{"compound": "a-HfO2 with an OH site density of 6.7 sites/nm²", "system": "reaction Hf(NMe2)4 → HfC8H24N4(H)* (in which the surface's O-H bond parts, with what it took from the surface in brackets; Hf(NMe2)4 = tetrakis(dimethylamido)hafnium) at a full inhibitor layer of (diethylamino)trimethylsilane (bound by SiMe3(NEt2) + H* → SiC3H9* + C4H11N; 2.5 per nm²), less one molecule per cell,, supercell area 1.19 nm², p_gas = 10 Pa", "method": "transition-state theory on ωB97M-V//r2SCAN+rVV10", "remark": "not checked against measurements; one patch of a glass that a learned potential made; with estimated vibrations", "common logarithm of the forward reaction rate coefficient (per second, from the adsorbed state) at 250 °C": 5.8}
{"compound": "gaseous MeOH", "system": "name: methanol", "method": "B2GP-PLYP-D3(BJ)//ωB97X-D3(BJ)", "ionisation energy (vertical) [eV]": 11.04, "adiabatic ionisation energy [eV]": 10.72}
{"compound": "cleavage of the Si–N bond of the silicon nitride cluster model Si(NH2)3-NHSiH3 by HF in aqueous solution", "system": "3 added explicit waters, c(etchant) = 1 mol/L, along the associative path", "method": "r2SCAN-D4/SMD//B3LYP-D4", "remark": "this method missed its lab check; probably overstates the barrier, as another protonated group would leave first; ωB97M-V's Si-N barriers are far below those from measured etch rates", "Gibbs free energy barrier at 25 °C (largest rise from the reactants or any preceding minimum) [kJ/mol]": 52.3, "log10(k_Eyring/s⁻¹) per bond at 25 °C with 1 mol/L etchant": 3.6}
{"compound": "Ti on Hf's site near the interface of amorphous HfO2 on amorphous SiO2", "system": "0.4 Å into the amorphous HfO2 from interface 2, at a site bonded to 7 O", "method": "TASK", "remark": "one site in one model; a metastable level in HSE06; not converged with the cell's size; the same calculation in HSE06 missed its lab check", "ε(-1/-2) − E_VBM, a-HfO2 [eV]": 4.22}